DFT results

Na<sub>2</sub>MgAlF<sub>7</sub> weberite, neutral vacancy on the fluorine sublattice (V<sub>F</sub>) (next to 2 Mg), 44-atom simulation cell by DFT (r2SCAN) => total magnetic moment per cell 1 μ_B, maximum local spin moment 0.029 μ_B
orthorhombic BeSiN2 in Pna21, Sb substituting for Be, 1 in 8 by optB86b-vdW (remark: doubtful: the moment doesn't fit the electron count, so bands are partly filled on this k-mesh) => total magnetic moment per cell 0.784 μ_B, maximum local spin moment 0.168 μ_B
RaCa2Sb2 in P-3m1, S substituting for Sb, 1 in 12 by hybrid DFT (HSE06) (remark: doubtful) => total magnetic moment per cell 0.500 μ_B, maximum local spin moment 0.011 μ_B
3C-silicon carbide, lithium replacing silicon (Li<sub>Si</sub>), substituted fraction x = 1/27 by PBEsol+SOC => total magnetic moment per cell 1.071 μ_B, maximum local spin moment 0.100 μ_B, magnitude of the largest atomic orbital magnetic moment 0.000 μ_B
SnGe<sub>4</sub>Si<sub>7</sub> in P3m1, trigonal, neutral vacancy on the silicon sublattice (V<sub>Si</sub>) (site 2 of 7), 36-atom simulation cell by DFT (r2SCAN) (remark: doubtful: the moment doesn't fit the electron count, so bands are partly filled on this k-mesh) => total magnetic moment per cell 1.001 μ_B, maximum local spin moment 0.159 μ_B
Ni3In in P63/mmc, Sb substituting for In, 1 in 6 by HSE03 (remark: doubtful) => total magnetic moment per cell 9.117 μ_B
SnGeO<sub>3</sub> in P2<sub>1</sub>/c, monoclinic, antimony replacing germanium (Sb<sub>Ge</sub>), substituted fraction x = 1/8 by rVV10 (remark: doubtful) => total magnetic moment per cell 0.320 μ_B, maximum local spin moment 0.048 μ_B
Ca4Hf4O11 in Pm, La substituting for Hf (6-fold site), 1 in 8 by DFT (r2SCAN) => total magnetic moment per cell 1 μ_B, maximum local spin moment 0.036 μ_B
zinc-blende boron phosphide in F-43m, cubic, tellurium replacing boron (Te<sub>B</sub>), substituted fraction x = 1/27 by r²SCAN+rVV10 (remark: doubtful: the moment doesn't fit the electron count, so bands are partly filled on this k-mesh) => total magnetic moment per cell 0.774 μ_B, maximum local spin moment 0.065 μ_B
PbCo<sub>2</sub>F<sub>6</sub> (lead cobalt fluoride) in P-31m, trigonal, neutral lead self-interstitial (Pb<sub>i</sub>), 27-atom simulation cell by DFT (LDA) => total magnetic moment per cell 18 μ_B, maximum local spin moment 2.556 μ_B
RuI<sub>3</sub> (ruthenium(III) iodide) in P6<sub>3</sub>/mcm, hexagonal, manganese replacing ruthenium (Mn<sub>Ru</sub>), substituted fraction x = 1/6 by HISS => total magnetic moment per cell 1.002 μ_B, maximum local spin moment 4.471 μ_B
Ca3MoO6 in R-3, V substituting for Mo (site 2 of 2), 1 in 4 by DFT-PBEsol => total magnetic moment per cell 1 μ_B, maximum local spin moment 0.138 μ_B
Mo2S3Te in Pmm2, Fe substituting for Mo (site 4 of 4), 1 in 8 by rVV10 (remark: doubtful) => total magnetic moment per cell 2.02 μ_B
Ga<sub>2</sub>SSe<sub>2</sub> in I4<sub>1</sub>md, tetragonal, germanium replacing gallium (Ge<sub>Ga</sub>), substituted fraction x = 1/12 by DFT-PBEsol (remark: doubtful) => total magnetic moment per cell 0.333 μ_B, maximum local spin moment 0.053 μ_B
Rb<sub>6</sub>Ag<sub>3</sub>Cr<sub>3</sub>Se<sub>2</sub>Cl<sub>16</sub> in P1, triclinic, intermediate pair configuration by DFT-PBEsol => total magnetic moment per cell 7 μ_B, maximum local spin moment 2.771 μ_B, pair interaction energy E<sub>int</sub> (negative values indicate attraction) -0.538 eV
CaP<sub>4</sub> (calcium phosphide) in P2<sub>1</sub>/c, monoclinic, neutral vacancy on the phosphorus sublattice (V<sub>P</sub>) (3-fold site), 30-atom simulation cell by DFT (LDA) => total magnetic moment per cell 0.996 μ_B, maximum local spin moment 0.463 μ_B
Sr<sub>2</sub>Bi<sub>2</sub>O<sub>5</sub> (strontium bismuth oxide) in P2<sub>1</sub>/m, monoclinic, zirconium replacing bismuth (Zr<sub>Bi</sub>) (site 1 of 2), substituted fraction x = 1/8 by hybrid DFT (HSE06) (remark: doubtful) => total magnetic moment per cell 0.000 μ_B, maximum local spin moment 0.000 μ_B
orthorhombic lutetium manganite, lead replacing manganese (Pb<sub>Mn</sub>), 12.5% Pb doping by r²SCAN+rVV10 => total magnetic moment per cell 27 μ_B, maximum local spin moment 3.473 μ_B
Si8C7Ge in F-43m, B substituting for C (site 2 of 2), 1 in 28 by rMS-RPBEl (remark: doubtful) => total magnetic moment per cell 0.493 μ_B, maximum local spin moment 0.045 μ_B
AlN (aluminum nitride) in F-43m, cubic, hafnium replacing aluminum (Hf<sub>Al</sub>), 6.25% Hf doping by DFT (r2SCAN) (remark: doubtful) => total magnetic moment per cell 0.219 μ_B, maximum local spin moment 0.013 μ_B
CdAs<sub>2</sub> (cadmium diarsenide) in I4<sub>1</sub>22, tetragonal, hafnium replacing cadmium (Hf<sub>Cd</sub>), substituted fraction x = 1/8 by MVS => total magnetic moment per cell 0.034 μ_B, maximum local spin moment 0.003 μ_B
cubic perovskite TlMnCl3 in Pm-3m, I substituting for Cl, 1 in 18 by DFT (r2SCAN) => total magnetic moment per cell 0.000 μ_B, maximum local spin moment 4.487 μ_B
CrGaB<sub>2</sub>O<sub>6</sub> in R-3, rhombohedral, nitrogen replacing oxygen (N<sub>O</sub>), substituted fraction x = 1/24 by DFT (r2SCAN) => total magnetic moment per cell 11 μ_B, maximum local spin moment 2.877 μ_B
1T-vanadium diselenide, bismuth replacing selenium (Bi<sub>Se</sub>), substituted fraction x = 1/18 by HSEsol (remark: doubtful: the cells may differ in a second way, such as a distortion that only some of them made, so their differences needn't come from the stated change) => total magnetic moment per cell 11.76 μ_B, maximum local spin moment 1.639 μ_B
BaMnS<sub>2</sub>O<sub>8</sub> in P321, trigonal, neutral vacancy on the oxygen sublattice (V<sub>O</sub>) (3-fold site), 36-atom simulation cell by DFT-PBEsol => total magnetic moment per cell 15 μ_B, maximum local spin moment 4.271 μ_B
YbCrO<sub>3</sub> (ytterbium chromite) in Pnma, orthorhombic, nitrogen replacing oxygen (N<sub>O</sub>) (5-fold site), substituted fraction x = 1/24 by PBEsol+SOC (remark: 4f moments left out) => total magnetic moment per cell 22.99 μ_B, maximum local spin moment 2.725 μ_B, magnitude of the largest atomic orbital magnetic moment 0.032 μ_B
Ti<sub>5</sub>Pt<sub>5</sub>Ge<sub>3</sub>Si<sub>2</sub> in Cm, monoclinic, phosphorus replacing silicon (P<sub>Si</sub>) (site 2 of 2), substituted fraction x = 1/6 by DFT (r2SCAN) (remark: doubtful) => total magnetic moment per cell 1 μ_B, maximum local spin moment 0.309 μ_B
orthorhombic antimony trisulfide, silicon replacing antimony (Si<sub>Sb</sub>) (3-fold site), substituted fraction x = 1/16 by BEEF-vdW => total magnetic moment per cell 0.999 μ_B, maximum local spin moment 0.242 μ_B
WMoSe<sub>3</sub>Te in P-6m2, hexagonal, neutral antisite tellurium on the tungsten sublattice (Te<sub>W</sub>), 48-atom simulation cell by rVV10 (remark: doubtful: the moment doesn't fit the electron count, so bands are partly filled on this k-mesh) => total magnetic moment per cell 0.545 μ_B, maximum local spin moment 0.214 μ_B
SrWO<sub>4</sub> (strontium tungstate) in C2/c, monoclinic, bismuth replacing tungsten (Bi<sub>W</sub>), substituted fraction x = 1/4 by r²SCAN+rVV10 => total magnetic moment per cell 1 μ_B, maximum local spin moment 0.271 μ_B
Al<sub>8</sub>PAs<sub>3</sub>Sb<sub>4</sub> in R3m, rhombohedral, tin replacing antimony (Sn<sub>Sb</sub>) (site 1 of 4), 25% Sn doping by DFT-PBEsol (remark: doubtful) => total magnetic moment per cell 0.372 μ_B, maximum local spin moment 0.126 μ_B
KBaVF<sub>6</sub> (potassium barium vanadium fluoride) in P3m1, trigonal, neutral interstitial copper (Cu<sub>i</sub>), 27-atom simulation cell by WC => total magnetic moment per cell 7 μ_B, maximum local spin moment 2.234 μ_B